Computed values

HSE06+D3(BJ) predicts that an O vacancy with 2 N in place of 2 O beside it near the interface of amorphous HfO2 on monolayer WS2 (1.1 angstroms inside the HfO₂ (amorphous) from interface 1) (remark: one site in one model; a metastable level; involves a charge at which two N have bonded as N2 or its anion; a nearby site is lower; a lower state of another sort isn't counted; the defect moves or rebonds away from this site; includes a wider rearrangement of the stack; this method missed its lab check) has a +5/+4 transition energy above the valence-band top of single-layer WS₂ of 1.62 eV and a +4/+3 transition energy above the valence-band top of single-layer WS₂ of 2.01 eV.